- reaction Co(EtCp)* → Co* + (EtCp)* on Co/Si-terminated CoSi2(110): RPBE//rev-vdW-DF2 activation energy (Ea) relative to the adsorbed reactant state 0.59 eV
- CH3CH(CH3)OH(a) → CH3C(CH3)OH(a) + H(a) on Ru(0001) precovered with 1.3 hexafluoroacetylacetonato ligands/nm², 1.59 nm² cell, hfac: hexafluoroacetylacetonate: rev-vdW-DF2 (remark: this method missed its lab check on clean surfaces' barriers) activation energy (Ea) relative to the adsorbed reactant state 0.92 eV
- H abstraction step Ir(N,N′-dimethylacetamidinate)(CO)2* → Ir(CH3NC(CH3)NCH2)(CO)2* + H* on iridium(111) at a C2H5 precoverage of 5.0 nm⁻², 1.61 nm² cell, Me-amd: N,N'-dimethylacetamidinate: rev-vdW-DF2 (remark: this method missed its lab check on clean surfaces' barriers) activation energy (Ea) relative to the adsorbed reactant state 0.95 eV, transition-state energy referenced to the vapour-phase reactant -0.37 eV, transition-state energy relative to that on the clean surface, both referenced to the gas phase 2.55 eV
- reaction RhCp(CO)2* → Rh(CO)2* + (Cp)* on Rh(211) precovered with 1.7 (Cp) per nm², in-plane cell area 1.78 nm²: RPBE//rev-vdW-DF2 (remark: the layer rearranges into a higher form than its reference, and a lower one may exist; an adsorbate's ring lies on the surface, and has nearly left its metal; the search may have missed a lower arrangement of the layer) activation energy (Ea) relative to the adsorbed reactant state 0.37 eV
- elementary step Mo(NH)I3* → MoNI3* + H* on β-Mo2N(001) (Mo/N termination): RPBE//rev-vdW-DF2 (remark: the program warned about an electronic state; further bonds break past the saddle) activation energy (Ea) relative to the adsorbed reactant state 1.02 eV
- reaction Rh(CO)2* → Rh(CO)* + CO* on Al/Rh-terminated RhAl(110) precovered with 5.9 Al(CH3) per nm², in-plane cell area 1.01 nm²: rev-vdW-DF2 (remark: this method missed its lab check on clean surfaces' barriers; the saddle has no imaginary mode on a rigid slab) activation energy (Ea) relative to the adsorbed reactant state 0.50 eV, transition-state energy relative to that on the clean surface, both referenced to the gas phase -0.21 eV
- the reaction CH3N(CH3)CH2CHNCH3* → CH3N(CH3)CH2CHNCH2* + H* on Al-terminated NiAl(100): optB88-vdW//rev-vdW-DF2 (remark: the same calculation in rev-vdW-DF2 missed its lab check) activation energy (Ea) relative to the adsorbed reactant state 0.68 eV, transition-state energy referenced to the vapour-phase reactant -2.88 eV
- reaction Ni(dmap)* → Ni* + dmap* on Al-terminated Ni2Al3(10-11), dmap: 1-dimethylamino-2-propoxide: r2SCAN+rVV10//rev-vdW-DF2 (remark: the same calculation in rev-vdW-DF2 missed its lab check; an earlier saddle may be higher) activation energy (Ea) relative to the adsorbed reactant state 0.90 eV
- reaction Hf(CH3O)(MeCp)2(CH3)* → Hf(CH3O)(MeCp)(CH3)* + (MeCp)* on Hf/N-terminated HfN(100): r2SCAN+rVV10//rev-vdW-DF2 (remark: the same calculation in rev-vdW-DF2 missed its lab check; only an estimate, as no saddle converged) activation energy (Ea) relative to the adsorbed reactant state 0.30 eV, transition-state energy referenced to the vapour-phase reactant -2.55 eV
- reaction Si2Cl6* → 2 SiCl3* on Ni/Si-terminated NiSi(111) precovered with 1.9 acac per nm², 1.54 nm² cell, acac: acetylacetonate: r2SCAN+rVV10//rev-vdW-DF2 (remark: the same calculation in rev-vdW-DF2 missed its lab check on clean surfaces' barriers; DFT didn't follow the whole path; further bonds break past the saddle) activation energy (Ea) relative to the adsorbed reactant state 1.34 eV, transition-state energy referenced to the vapour-phase reactant 0.67 eV
- the reaction CH3CHCH2* → CH2CHCH2* + H* on Si-terminated IrSi(011) (axes b < a < c) precovered with 5.1 Cl per nm², 1.57 nm² cell: rev-vdW-DF2 (remark: this method missed its lab check on clean surfaces' barriers; the layer rearranges into a higher form than its reference, and a lower one may exist) activation energy (Ea) relative to the adsorbed reactant state 0.48 eV, reverse barrier height, Eb,rev, from products at infinite separation on the surface 0.62 eV, transition-state energy relative to that on the clean surface, both referenced to the gas phase 0.40 eV
- elementary step Rh(CH2CHCH2)(CO)2* → Rh(CH2CCH2)(CO)2* + H* on the I-precovered (7.6 per nm²) Si-terminated RhSi(011) surface of MnP type, axes b < a < c, in-plane cell area 1.58 nm²: rev-vdW-DF2 (remark: this method missed its lab check on clean surfaces' barriers; an adsorbed state may be short-lived) activation energy (Ea) relative to the adsorbed reactant state 3.01 eV
- loss of one H atom from adsorbed (CH3)3CNH2 to the Mo(110) surface, leaving CH3C(CH2)(CH3)NH2* and H*, at an oxygen precoverage of 10.7 atoms per nm², in-plane cell area 1.12 nm²: RPBE//rev-vdW-DF2 (remark: the layer has a lower arrangement that the search missed; the layer rearranges into a higher form than its reference, and a lower one may exist) activation energy (Ea) relative to the adsorbed reactant state 1.25 eV, transition-state energy relative to that on the clean surface, both referenced to the gas phase 0.51 eV
- CH3CHCH2* → CH3CHCH* + H* over the clean Al-terminated D023-ZrAl3(110) surface: rev-vdW-DF2 (remark: this method missed its lab check) activation energy (Ea) relative to the adsorbed reactant state 1.24 eV, transition-state energy referenced to the vapour-phase reactant 0.30 eV
- the reaction Al(acac)(CH3)* → Al(acac)* + CH3* on Al/Cu-terminated θ-CuAl2(101), acac: acetylacetonate: rev-vdW-DF2 (remark: this method missed its lab check) activation energy (Ea) relative to the adsorbed reactant state 0.96 eV
- surface reaction MoO(OH)Br2_ads → MoO2Br2_ads + H_ads on tetragonal MoSi2(110) terminated by both Mo and Si atoms: r2SCAN+rVV10//rev-vdW-DF2 (remark: the same calculation in rev-vdW-DF2 missed its lab check) activation energy (Ea) relative to the adsorbed reactant state 1.02 eV
- elementary step Ti(CH3)Cl3* → TiCl3* + CH3* on Ti5Si3(0001) with mixed Si/Ti termination: r2SCAN+rVV10//rev-vdW-DF2 (remark: the same calculation in rev-vdW-DF2 missed its lab check; run without spin, with rev-vdW-DF2's change with spin added; the program warned about an electronic state; a stray imaginary mode, so a lower structure may lie near; it probably has a faster way to split) activation energy (Ea) relative to the adsorbed reactant state 0.27 eV
- the reaction SiHI3* → SiHI2* + I* on Si/Ti-terminated C54-TiSi2(131) (axes a < b < c): r2SCAN+rVV10//rev-vdW-DF2 (remark: the same calculation in rev-vdW-DF2 missed its lab check; it probably has a faster way to split; further bonds break past the saddle) activation energy (Ea) relative to the adsorbed reactant state 0.06 eV, transition-state energy referenced to the vapour-phase reactant -2.77 eV
- SiH3CH3* → SiH2CH3* + H*, Co/Si-terminated CoSi(100), 3.2 Me-amd nm⁻² precoverage, 1.56 nm² cell, Me-amd: N,N'-dimethylacetamidinate: r2SCAN+rVV10//rev-vdW-DF2 (remark: the same calculation in rev-vdW-DF2 missed its lab check on clean surfaces' barriers; it may split as it lands; the layer has a lower arrangement that the search missed; the slab's lower magnetic state isn't used) activation energy (Ea) relative to the adsorbed reactant state 0.70 eV
- elementary step RuCl2(CO)3* → RuCl2(CO)2* + CO* on RuAl(110) with mixed Al/Ru termination: r2SCAN+rVV10//rev-vdW-DF2 (remark: the same calculation in rev-vdW-DF2 missed its lab check; the barrier may be too low, as DFT didn't follow the whole path; it probably has a faster way to split; the slab's lower magnetic state isn't used) activation energy (Ea) relative to the adsorbed reactant state 0.33 eV, transition-state energy referenced to the vapour-phase reactant -5.22 eV
- reaction TiF4* → TiF3* + F* on Al-terminated γ-TiAl(110) precovered with 3.7 CH3CH(CH2)CH3 per nm², in-plane cell area 1.37 nm²: rev-vdW-DF2 (remark: this method missed its lab check on clean surfaces' barriers; the surface itself rearranges; may include a further rebuilding of the surface) activation energy (Ea) relative to the adsorbed reactant state 0.84 eV, transition-state energy relative to that on the clean surface, both referenced to the gas phase 0.49 eV
- reaction Sc(MeCp)3* → Sc(MeCp)2* + (MeCp)* on Al/Sc-terminated Al3Sc(111) precovered with 15.3 Al per nm², in-plane cell area 2.03 nm²: rev-vdW-DF2 (remark: this method missed its lab check on clean surfaces' barriers; the surface itself rearranges; the barrier may be too high, as the path starts above the reactants' lowest state; only an estimate, as no saddle converged) activation energy (Ea) relative to the adsorbed reactant state 1.14 eV
- reaction SiHCl3* → SiCl3* + H* on Ni-terminated δ-Ni2Si(100) (axes b < a < c) precovered with 5.7 CO per nm², in-plane cell area 1.05 nm²: optB88-vdW//rev-vdW-DF2 (remark: the same calculation in rev-vdW-DF2 missed its lab check on clean surfaces' barriers; the layer rearranges into a higher form than its reference, and a lower one may exist; it may split as it lands) activation energy (Ea) relative to the adsorbed reactant state 0.15 eV
- the reaction SiH2Cl2* → SiH2Cl* + Cl* on Si-terminated Mo3Si(110) precovered with 3.0 CO per nm², 1.35 nm² cell: rev-vdW-DF2 (remark: this method missed its lab check on clean surfaces' barriers; an adsorbed state may be short-lived; it may split as it lands) activation energy (Ea) relative to the adsorbed reactant state 0.32 eV